Compound	Symmetry	Functional	Incompressibility [GPa]
Mg2Ca3Te5	P63/mmc	r2SCAN+rVV10	45